First-principles data

With Meep, on r2SCAN, we obtain for Fe$_{3}$Pt$_{4}$Ga (No. 47) a polarization extinction ratio (PER) of the wire grid at 365 nm of 31.8 dB and a WGP transmission T (λ = 365 nm) of 67 %.

With Meep, on r2SCAN, we obtain for Pm6ZnSe4 (Cmcm) a polarization extinction ratio (PER) of the wire grid at 365 nm of 11.0 dB and a WGP transmission T (λ = 365 nm) of 62 %.

With Meep, on r2SCAN, we obtain for ScIrGe (No. 62) a polarization extinction ratio (PER) of the wire grid at 365 nm of 34.9 dB and a WGP transmission T (λ = 365 nm) of 64 %.

With Meep, on r2SCAN, we obtain for half-Heusler MgPdSb (No. 216) a polarization extinction ratio (PER) of the wire grid at 365 nm of 37.6 dB and a WGP transmission T (λ = 365 nm) of 62 %.

Calculations on Ti$_{2}$V (No. 139) (gap: HSE06, wavelength: 365, period: 100, width: 30, height: 150) with Meep, on PBEsol yield a polarization extinction ratio (PER) of the wire grid at 365 nm of 40.5 dB and a WGP transmission T (λ = 365 nm) of 65 %.

With Meep, on r2SCAN, we obtain for Ti3Mn (Immm) a polarization extinction ratio (PER) of the wire grid at 365 nm of 37.5 dB and a WGP transmission T (λ = 365 nm) of 66 %.

Calculations on SrRhP (No. 62) with Meep, on r2SCAN+rVV10 yield a polarization extinction ratio (PER) of the wire grid at 365 nm of 14.1 dB and a WGP transmission T (λ = 365 nm) of 65 %.

With Meep, on r2SCAN, we obtain for TmNi3Ga2 (P6/mmm) a polarization extinction ratio (PER) of the wire grid at 365 nm of 24.7 dB and a WGP transmission T (λ = 365 nm) of 65 %.